Computed values

trigonal Li2MnO2 (P-3m1, No. 164) | r2SCAN | net magnetic moment μ: 0.00 Bohr magnetons per atom
orthorhombic MnFeSiO4 (Cmc2_1, No. 36) | HSE06 | net magnetic moment μ: 0.00 Bohr magnetons per atom
orthorhombic yttrium(III) telluride (Y2Te3) (Fddd, No. 70) | r2SCAN | shear modulus: 22 GPa | elastic modulus: 54 GPa
trigonal hafnium molybdate (P-3m1, No. 164) | HSE06 | ΔHf: -2.41 eV/atom
CuTaS2 (R3m) | r2SCAN | incompressibility: 129 GPa
tetragonal RbCaAs (P4/nmm, No. 129) | r2SCAN+rVV10 | crystal density: 3.23 g cm⁻³ | E_compound − E_competing phases: -90 meV atom⁻¹ | energy of cohesion: 3.08 eV/atom
monoclinic gadolinium disulfide (GdS2) (P2_1/c, No. 14) | r2SCAN | V/N: 20.7 Å³/atom
Cs2TaO2N (Cmcm) | HSEsol | ΔHf: -1.81 eV/atom
ScCoSn (Imm2) | r2SCAN | net magnetic moment μ: 0.00 Bohr magnetons per atom
Ba2Pt (R-3m) | derived from the RPA on formation and cohesion (on PBEsol's orbitals) | E_form(RPA) of the compound, normalized to one Ba atom: -0.93 eV
Ti3Te4 (P-3m1) | r2SCAN+D4 | maximum on-site magnetic moment: 1.12 μB | saturation magnetisation μ_0M_s: 0.00 T | magnitude of the spin polarisation P at the Fermi energy: 0.0 % | energy change from FM to the most stable non-FM ordering: -1 meV per magnetic atom
tetragonal AgIn3As2S2 (P-4m2, No. 115) | HSE06 | calculated min. direct gap: 0.64 eV